DFT results

compound, space group, system, functional, result
Ru, "P63/mmc, No. 194", "substitutional Os on the Ru site at a prismatic ⟨a⟩ edge dislocation, b = 1/3⟨11-20⟩, ξ ∥ [0001], gliding on (1-100), periodic images of the defect 8.5 Å apart along the line", PBEsol, bulk value of the shortest Os bond length 2.63 Å; Löwdin atomic charge on Os (bulk) 0.24 e
Ir, "Fm-3m, No. 225", "Os solute substituting for Ir at the 60° dislocation with Burgers vector 1/2⟨110⟩, 1/2⟨110⟩(111) slip system, dislocation line along ⟨110⟩, one defect every 8.1 Å along the dislocation", PBEsol, distance between Os and its closest neighboring atom at the core 2.6 Å; Löwdin charge on Os at the dislocation core 0.19 e; distance of the lowest-energy site from the dislocation core centre 5.6 Å; Voronoi excess volume of its most favourable core site before segregation -3.2 %